First-principles data

Crystal	Symmetry	Case	Theory	Result	lab value
ordered Sn0.1Ge0.9	I-4	-	r²SCAN	D_calc 5.38 g/cm^3; energy relative to the most stable decomposition products 14 meV atom⁻¹; cohesive energy per atom 3.79 eV atom⁻¹	-
C3 Nb2 Sb2 Ta2	P-3m1	-	r²SCAN	D_calc 9.50 g/cm^3; energy relative to the most stable decomposition products 56 meV atom⁻¹; cohesive energy per atom 6.81 eV atom⁻¹; DOS at the Fermi level 0.40 per eV per atom	-
chalcopyrite Ga0.5Al0.5As	-	-	r²SCAN	D_calc 4.48 g/cm^3; energy relative to the most stable decomposition products 4 meV atom⁻¹; cohesive energy per atom 3.58 eV atom⁻¹	-
NaTa11B4Bi2	Pmmn	-	r²SCAN	D_calc 13.48 g/cm^3; energy relative to the most stable decomposition products 58 meV atom⁻¹; cohesive energy per atom 6.95 eV atom⁻¹; DOS at the Fermi level 0.50 per eV per atom	-
Mn1 O6 Sr2 Ti1	P4/mbm	-	r²SCAN	D_calc 5.44 g/cm^3; energy relative to the most stable decomposition products 21 meV atom⁻¹; cohesive energy per atom 5.88 eV atom⁻¹	-
W2MoO9	P-1	-	r2SCAN+U	D_calc 6.03 g/cm^3; energy relative to the most stable decomposition products 26 meV atom⁻¹	-
Cu2 Se4 Si1 Zn1	I-4	-	PBEsol	D_calc 5.37 g/cm^3; energy relative to the most stable decomposition products 0 meV atom⁻¹	Cu2 Se4 Si1 Zn1 (orthorhombic, Pmn21): density = 5.22 g/cm³
Bi8 O13	P1	-	r²SCAN	D_calc 8.91 g/cm^3; energy relative to the most stable decomposition products 28 meV atom⁻¹; cohesive energy per atom 3.84 eV atom⁻¹	-
Cu1 N26 Ti27	Fm-3m	spin-unpolarized	r²SCAN	D_calc 5.48 g/cm^3; cohesive energy per atom 6.54 eV atom⁻¹; DOS at the Fermi level 0.388 per eV per atom	-
Bi1 La1 Sr4 Te4	I4/m	-	r2SCAN+rVV10	D_calc 5.42 g/cm^3; energy relative to the most stable decomposition products 38 meV atom⁻¹; cohesive energy per atom 4.29 eV atom⁻¹	-
Au1 Cu15 Gd7 O32 Ta1	P1	-	r2SCAN+U	D_calc 7.87 g/cm^3; energy relative to the most stable decomposition products 25 meV atom⁻¹	-
Cu4 Na3 O8	P-1	-	r²SCAN	D_calc 4.24 g/cm^3; energy relative to the most stable decomposition products 70 meV atom⁻¹; cohesive energy per atom 3.73 eV atom⁻¹; DOS at the Fermi level 0.34 per eV per atom	-
ordered MgSn0.5Ge0.5N2	I-4	-	r²SCAN	D_calc 4.80 g/cm^3; energy relative to the most stable decomposition products 34 meV atom⁻¹; cohesive energy per atom 4.30 eV atom⁻¹	-
Se4 Y2 Zn1	P63mc	-	r2SCAN+rVV10	D_calc 4.96 g/cm^3; energy relative to the most stable decomposition products 38 meV atom⁻¹; cohesive energy per atom 4.79 eV atom⁻¹	-
ordered Mg0.75Hg0.25Se	Pm-3m	-	r2SCAN+rVV10	D_calc 5.75 g/cm^3; energy relative to the most stable decomposition products 64 meV atom⁻¹; cohesive energy per atom 3.23 eV atom⁻¹; DOS at the Fermi level 0.12 per eV per atom	-
Zn2SbI	I-42d	-	r2SCAN+rVV10	D_calc 5.18 g/cm^3; energy relative to the most stable decomposition products 41 meV atom⁻¹; cohesive energy per atom 2.12 eV atom⁻¹	-
Ni3Pt5	P-1	-	r²SCAN	D_calc 17.21 g/cm^3; energy relative to the most stable decomposition products 55 meV atom⁻¹; cohesive energy per atom 5.37 eV atom⁻¹; DOS at the Fermi level 0.73 per eV per atom	-
Ge4 Mg1 O24 Sr8 Ta3	Pm-3m	-	r²SCAN	D_calc 6.75 g/cm^3; energy relative to the most stable decomposition products 69 meV atom⁻¹; cohesive energy per atom 5.95 eV atom⁻¹; DOS at the Fermi level 0.14 per eV per atom	-
3R-NbSe2	R3m	-	vdW-DF-cx	D_calc 6.51 g/cm^3; energy relative to the most stable decomposition products 7 meV atom⁻¹; DOS at the Fermi level 0.93 per eV per atom	NbSe2 (hexagonal, P63/mmc): density = 6.3 g/cm³ (298 K)
S8 V5	C2/m	-	PBEsol	D_calc 4.21 g/cm^3; energy relative to the most stable decomposition products 50 meV atom⁻¹; DOS at the Fermi level 0.51 per eV per atom	density = 3.9 g/cm³ (single crystal, F2/m setting, measured density)
O5 S1 Si1	C2/c	-	r²SCAN	D_calc 3.30 g/cm^3; energy relative to the most stable decomposition products 72 meV atom⁻¹; cohesive energy per atom 5.00 eV atom⁻¹	-
B2 Sn1 Ti2	P-6m2	-	r²SCAN	D_calc 6.13 g/cm^3; energy relative to the most stable decomposition products 2 meV atom⁻¹; cohesive energy per atom 5.82 eV atom⁻¹; DOS at the Fermi level 0.28 per eV per atom	-
C3 Ta2 W1	P-3m1	-	r²SCAN	D_calc 14.84 g/cm^3; energy relative to the most stable decomposition products 158 meV atom⁻¹; cohesive energy per atom 8.15 eV atom⁻¹; DOS at the Fermi level 0.36 per eV per atom	-
Cl1 P1 Zn2	I-42d	-	r²SCAN	D_calc 3.74 g/cm^3; energy relative to the most stable decomposition products 19 meV atom⁻¹; cohesive energy per atom 2.58 eV atom⁻¹	-